- NaSi3BO8 [P-1]: vdW-DF-cx formation energy -2.71 eV per atom
- molybdenum pentafluoride [No. 12]: LAK formation energy -2.81 eV per atom; vs lab value: formation enthalpy -1385 kJ/mol